With MACE-MPA-0 (machine-learned potential), we obtain for orthorhombic ScSn₂NbO₆ (Amm2, no. 38) a lowest ω_opt(Γ) (< 0 if imaginary) of 55.78 cm^-1.
Calculations on monoclinic P₄O₃S₃ (C2, no. 5) with MACE-MPA-0+D3(BJ) (machine-learned potential) yield a lowest ω_opt(Γ) (< 0 if imaginary) of 25.98 cm^-1.
Calculations on NbMoPt2 (Pmm2) with MACE-MPA-0 (machine-learned potential) yield a lowest ω_opt(Γ) (< 0 if imaginary) of 80.13 cm^-1.
Calculations on chalcopyrite silver aluminum selenide with PBE+D3(BJ) yield a lowest ω_opt(Γ) (< 0 if imaginary) of 19.43 cm^-1.
With r²SCAN, we obtain for Al2AsSb (P3m1) (-3% biaxial strain in the (0001) plane, other dimensions held) a lowest ω_opt(Γ) (< 0 if imaginary) of 35.48 cm^-1.
With PBEsol, we obtain for cubic aluminum phosphide (Pa3̄, no. 205) a lowest ω_opt(Γ) (< 0 if imaginary) of 113.1 cm^-1.
Calculations on cubic yttrium hexaboride (Pm3̄m, no. 221) with PBEsol+SOC yield a lowest ω_opt(Γ) (< 0 if imaginary) of 107.0 cm^-1.
Calculations on Ba2TiNbO6 (P4/mmm) with SevenNet-l3i5 (machine-learned potential) yield a lowest ω_opt(Γ) (< 0 if imaginary) of -85.57 cm^-1.